Computed values

compound, symmetry, method, ΔHf [eV/atom]
Cs₂NaAsBr₆, Fm3̄m, r2SCAN+rVV10, -1.41